Calculated properties

O on As's site next to Sn on Ga's site in zinc-blende GaAs in F-43m (charge +1, spin 1/2, about C3v symmetry, nucleus: Sn with 3 As at 2.61 Å and 1 O at 2.97 Å, part of the defect and with the most spin) was studied in PBEsol on HSE06 geometries (remark: this charge is never the stable one; the isotropic part lacks core polarization), where its isotropic ¹¹⁹Sn hyperfine coupling a equals -3699 MHz and its axial ¹¹⁹Sn hyperfine coupling b (A∥ = a + 2b) equals -249 MHz. Within DD-PBE0 on HSE06 geometries, a pair made of a Zn atom occupying a Sn lattice site and an O monovacancy (ZnSn–VO) in cassiterite (tin dioxide) (charge +1, spin 1/2, about Cs symmetry, nucleus: Sn with 5 O at 1.95 to 2.04 Å, 3.93 Å from the atom with the most spin) (remark: the isotropic part lacks core polarization) is found to have an isotropic ¹¹⁹Sn hyperfine coupling a of 10.6 MHz and an axial ¹¹⁹Sn hyperfine coupling b (A∥ = a + 2b) of -0.29 MHz. Within HSE06, Sn on Y's site in cubic Y2O3 in Ia-3 (charge 0, spin 1/2, on the Y site with 6 O at a mean 2.28 Å, about S6 symmetry, nucleus: Sn with 6 O at 2.27 to 2.28 Å, part of the defect and with the most spin) (remark: this charge is never the stable one; the isotropic part lacks core polarization) is found to have an isotropic ¹¹⁹Sn hyperfine coupling a of -23366 MHz and an axial ¹¹⁹Sn hyperfine coupling b (A∥ = a + 2b) of -7.76 MHz. A pair made of O at a substitutional site and Sn at a substitutional site (OC–SnC) in cubic diamond (carbon) (charge +1, spin 1/2, about Cs symmetry, nucleus: Sn with 1 O at 1.88 Å and 5 C at 1.88 to 2.58 Å, part of the defect, 2.61 Å from the atom with the most spin) was studied in r2SCAN on HSE06 geometries (remark: the isotropic part lacks core polarization), where its isotropic ¹¹⁹Sn hyperfine coupling a equals 150 MHz and its axial ¹¹⁹Sn hyperfine coupling b (A∥ = a + 2b) equals -14.9 MHz. Within PBEsol on HSE06 geometries, Sn on Ge's site next to interstitial H in diamond-cubic Ge in Fd-3m (at the measured lattice, charge 0, spin 1/2, about C3v symmetry, nucleus: Sn with 4 Ge at 2.60 to 2.84 Å, part of the defect and with the most spin) (remark: this charge is never the stable one; not a gapped ground state in this method; sensitive to the k-mesh; rough, as it's sensitive to the k-mesh; the isotropic part lacks core polarization) is found to have an isotropic ¹¹⁹Sn hyperfine coupling a of -701 MHz and an axial ¹¹⁹Sn hyperfine coupling b (A∥ = a + 2b) of -67.2 MHz. Within r2SCAN on HSE06 geometries, a Sn atom occupying a P lattice site (SnP) in 3C-gallium phosphide (charge +1, spin 1, about C3v symmetry, nucleus: Sn with 4 Ga at 2.53 to 2.65 Å, part of the defect and with the most spin) (remark: the ground state is unsure; the isotropic part lacks core polarization) is found to have an isotropic ¹¹⁹Sn hyperfine coupling a of 410 MHz and an axial ¹¹⁹Sn hyperfine coupling b (A∥ = a + 2b) of 148 MHz. Within HSE06, a pair made of a Cu atom occupying a Zn lattice site and a Sn atom occupying a Zn lattice site (CuZn–SnZn) in wurtzite zinc oxide (charge +2, spin 1/2, about C1 symmetry, nucleus: Sn with 4 O at 1.95 to 1.96 Å, part of the defect, 3.49 Å from the atom with the most spin) (remark: rough, as it's sensitive to the k-mesh; the isotropic part lacks core polarization) is found to have an isotropic ¹¹⁹Sn hyperfine coupling a of 6.34 MHz and an axial ¹¹⁹Sn hyperfine coupling b (A∥ = a + 2b) of -0.73 MHz.